First-principles data

## Hf2 S3 Se1 (space group Pm)
rVV10 results
remark: doubtful
mean electron effective mass: 0.60 electron masses

## Rh5Pt (space group P4/mmm), (110) surface, 5.7 Å film
DFT-r2SCAN results
surface energy: 2.47 J/m²

## 3R-MoS2 (space group R3m), Rh_Mo, 14.3% Rh
r2SCAN+D3(BJ) results
lattice constant a: 3.200 Å
lattice constant c: 18.15 Å
mean distance from the doped site to its 6 nearest neighbours: 2.381 Å
change in volume per atom: 0.237 %

## WSnS4 (space group C2/m)
DFT (LDA) results
remark: doubtful: it includes the strain energy of another functional's geometry
formation energy: -0.45 eV per atom

## S1 Sb1 U1 (space group P4/nmm), Pu_U, 1 in 8
MACE-MPA-0 (machine-learned potential) results
substitution energy: -1.08 eV

## scandium silver platinum oxide ScAgPtO4 (space group Imma), neutral V_O (next to 1 Ag, 2 Pt and 1 Sc), 28-atom cell, from the pure elements
DFT (LDA) results
remark: doubtful: it includes the strain energy of another functional's geometry
formation energy: 2.96 eV

## YBi2ScO6 (space group P1)
DFT-r2SCAN results
density: 7.061 g/cm³
mean distance to the nearest neighbour: 2.149 Å
lattice constant a: 6.710 Å
lattice constant b: 6.728 Å
lattice constant c: 6.788 Å
mean distance from Y to its 6 nearest neighbours: 2.305 Å

## FeAl6Ge2 (space group P-62m), (10-10) surface, 11.7 Å film
DFT-PBEsol results
density of states within about 0.2 eV of the Fermi level: 0.272 states/eV per atom